Compound, Symmetry, System, Functional, Result
tetragonal ordered BaIr2In1.5Ga0.5, P-4m2, -, DFT-PBEsol, density 10.87 g/cm³; mean distance to the nearest neighbour 2.796 Å; lattice constant a 4.569 Å; lattice constant c 10.67 Å; mean distance from the Ir site to its first shell of neighbours 2.645 Å
monoclinic Ni3Pt2Co2, C2/m, +2.4% uniaxial deformation along [010], DFT-r2SCAN, volume 12.2 Å³/atom